Calculated properties

r²SCAN+rVV10 gives silicon at the oxygen position (SiO) (site 2 of 5) in β-magnesium molybdate (1 of 32 replaced) a net spin magnetic moment per cell of 2 μ_B.
LDA gives a neutral iodine monovacancy (VI) (next to 2 Ga and 1 Y) in YGaI4 [C2/m] (36 atoms per supercell) (remark: doubtful) a net spin magnetic moment per cell of 0.491 μ_B and a largest on-site spin moment of 0.186 μ_B.